First-principles data

compound & symmetry & case & experiment & functional & remark & result \\
\hline
NiCu2 & I4/mmm & - & - & PW91 & - & ΔE_f 0.0 eV per atom \\
Ge2NiPt & Pmc21, orthorhombic & (0 1 0)-oriented surface, film thickness 17.9 Å & - & PW91 & - & DOS near E_F (about ±0.2 eV) 0.430 states/eV per atom \\
tetragonal O3PbTi & - & N_O center (1-fold site), with 16.7% nitrogen & - & hybrid DFT (HSE06) & doubtful & cell spin magnetic moment 1 Bohr magnetons \\
TaSiC2 & P63mc & (11-20) surface, 4.8 Å film & - & SevenNet-l3i5 (machine-learned potential) & - & surface energy 1.7 J m⁻² \\
Hf3O8Si & Cmmm, orthorhombic & (0 1 0)-oriented surface, film thickness 9.9 Å & - & DFT-PBEsol & - & computed lowest direct band-gap energy E_dir 2.191 eV \\
ordered YTa0.5Nb0.5O4 & C2, monoclinic & neutral Ta_Nb center, calculated in a cell of 48 atoms & - & DFT-PBEsol & - & average displacement of first-nearest-neighbor atoms away from the defect site 0.006 Å; maximum host-atom displacement Δr_max 0.033 Å \\
rocksalt CsF & - & - & formation enthalpy = -553.5 kJ/mol (cubic, 298 K) & PBE+D3 & - & ΔE_f -3.0 eV per atom \\
cubic InN & - & (1 1 0)-oriented surface, film thickness 8.9 Å & - & AM05 & - & surface energy 1.4 J m⁻² \\
CaH2O2 & P-3m1, trigonal & two-dimensional (2D) nanosheet, number of layers: 3 & - & r2SCAN+D3(BJ) & - & cleavage energy 0.5 J m⁻² \\
LiOH & P4/nmm & sheet, 4 layers & - & r2SCAN+D3(BJ) & - & vertical height h between the lowest and highest atoms 16.04 Å \\
PtGe4 & P4/nbm & - & - & DFT-PBEsol & - & lowest optical phonon frequency at Γ (imaginary shown as negative) 70.50 1/cm \\
S2W & - & two-dimensional (2D) nanosheet & - & HSE06@PBE & - & computed largest spacing between adjacent energy levels near the Fermi level 2.437 eV; computed E_gap (HOMO-LUMO) 2.437 eV \\
2H-AsGa & - & (11-20)-oriented surface, film thickness 10.2 Å & AsGa (F-43m): surface energy = 0.73 J/m² (single crystal, (110) face, indentation bend fracture) & MACE-MPA-0 (machine-learned potential) & - & surface energy 0.5 J m⁻² \\
Bi2InSbTe6 & Cm, monoclinic & - & - & PBEsol+D3(BJ) & doubtful: the gap is so narrow that the bands may be crossed or inverted & computed band-gap energy 0.0 eV \\
ordered Mg0.5Zn0.5O & R3m, rhombohedral & (11-20)-oriented surface, film thickness 6.5 Å & - & DFT (r2SCAN) & - & average distance from each atom to its closest neighbor 1.902 Å; vertical distance between the film's topmost and bottommost nuclei 4.879 Å; smallest interatomic separation 1.852 Å \\
W5Ge2Si8 & C2/m & Ta substituting for W (site 3 of 3), 20% Ta & - & DFT-PBE & - & cell parameter a 8.651 Å; b lattice parameter 3.264 Å; c 15.35 Å; mean dopant–neighbour distance over the 10 closest atoms 2.677 Å; volumetric strain based on volume per atom 1.478 % \\